Simulation summary

r2SCAN run on La2Ni3Pd4 in Fmmm finished: atomic volume = 17.0 Å^3/atom
TASK run on ZrS2Br2, sheet finished: E_vac − E_CBM = 4.24 eV
WC run on SrLaCuTe3 in P21/m, (010) surface, 6.6 Å film finished: ionization potential = 4.21 eV
PBEsol run on Hf5Sb4 in I4/m finished: density of states within about 0.4 eV of the Fermi energy = 0.879 states/eV per atom